Calculated properties

At the r2SCAN meta-GGA level, Se on the Zn site (Se_Zn) in anti-bixbyite Zn3N2 (sublattice concentration 1/24) shows a lattice constant a of 9.847 Å and a per-atom volume change ΔV/V_0 of 3.991 %.
At the GAM level, the neutral Ta vacancy (V_Ta) in TaTi3N (Pm-3m, No. 221) (pure-element reservoirs, 40-atom supercell) (remark: doubtful: it includes the strain energy of another functional's geometry) shows a formation energy of 3.4 eV.
According to HSE06 hybrid DFT, Hg2Cd3S4Se (I-4m2, No. 119) has a volume per atom of 26 Å³ per atom.
According to PET-OMat-S (machine-learned potential), Ni5Ag4 (C2/m, No. 12) has a formation energy from the elements of 0.1 eV atom⁻¹.
At the HISS level, the (010) surface plane of Cu2GeO3 (Cc, No. 9) (slab thickness = 5.3 Å) shows an electron affinity of 4.1 eV.
At the rev-vdW-DF2 level, VHf2Se6 (R-3, No. 148) shows a formation energy from the elements of -1.1 eV atom⁻¹.
According to r2SCAN meta-GGA, the (10-10) surface of NaN3 (R-3m) (5.3 Å film) has a valence band maximum below the vacuum level of 4.2 eV.
At the MS0 level, Hf substituting for Nb (site 3 of 4) in Ta2Nb4As3P3 (P1) (1 in 16) shows a DOS near E_F (about ±0.4 eV) of 0.288 states/eV per atom.
According to DFT (PBEsol), the (11-20) surface plane of PdIr2Fe (R-3m, No. 166) (slab thickness = 5.4 Å) has a net magnetization of 0.7 μB per atom.
According to r2SCAN meta-GGA, Au3Co2Hf3 (P-62m, No. 189) has a formation energy from the elements of -0.5 eV atom⁻¹.
At the DFT (PBEsol) level, ZnCd2S2Te (Cm, No. 8) shows a softest optical mode frequency at q = 0 (negative if unstable) of 41.36 cm⁻¹.
According to rev-vdW-DF2, a two-dimensional (2D) nanosheet of ordered SnS1.5Se0.5 (C2/m, No. 12) (2-layer) has a calculated direct gap E_g,dir of 0.913 eV.
At the SCAN+rVV10 level, the neutral Ta vacancy (V_Ta) (site 2 of 3) in MoTa3 (Pmma, No. 51) (32-atom supercell, Mo-rich conditions) (remark: doubtful: it includes the strain energy of another functional's geometry) shows a formation energy of 3.6 eV.
According to SevenNet-l3i5 (machine-learned potential), Pt3HfMg2 (P-3m1, No. 164) has a formation energy from the elements of -1.0 eV atom⁻¹.
According to DFT-LDA, the (010) surface plane of Ni5Ti (Cmmm, No. 65) (slab thickness = 21.1 Å) has a DOS near E_F (about ±0.2 eV) of 1.093 states/eV per atom.
At the r²SCAN+SOC level, Pb3Sn5Ru (P-62m, No. 189) shows a volume per atom of 27 Å³ per atom.
According to rev-vdW-DF2, As on the vanadium site (As_V) in tetragonal IrV (sublattice concentration 1/16) has a DOS near E_F (about ±0.4 eV) of 0.965 states/eV per atom.
At the HSE06 hybrid DFT level, the (110) surface plane of MoYRa2O6 (Fm-3m, No. 225) (slab thickness = 8.9 Å) shows a calculated E_g of 0.0 eV.
At the vdW-DF-C09 level, HgPb3Sn2Se6 (C2/m, No. 12) shows a DOS near E_F (about ±0.4 eV) of 0.120 states/eV per atom.
At the HSE12s level, the (101) surface of Sc2Cu2Sn (P4/mbm) (4.7 Å film) shows a DOS near E_F (about ±0.2 eV) of 0.734 states/eV per atom.
According to HSE06 hybrid DFT, the (100) surface plane of NiCo2W (I4/mmm, No. 139) (slab thickness = 5.4 Å) (remark: doubtful: it includes the strain energy of another functional's geometry) has a surface energy of 3.6 J m-2.
According to PET-OMAD-S (machine-learned potential), MoV3N4 (P-6m2, No. 187) has a Voigt–Reuss–Hill shear modulus of 238.1 GPa, a Hill Young's modulus E_H of 573.7 GPa, an elastic stiffness c11 of 596.6 GPa, an elastic stiffness c12 of 149.0 GPa, an elastic stiffness c13 of 161.8 GPa and an elastic stiffness c33 of 804.8 GPa.
At the MACE-MPA-0 (machine-learned potential) level, the (11-20) surface plane of Al4Ni2IrRu (R-3m, No. 166) (slab thickness = 4.1 Å) shows a surface energy of 1.8 J m-2.
According to DFT (PBEsol), Al2Ag2La (P4/nmm, No. 129) has a B_0 of 86 GPa.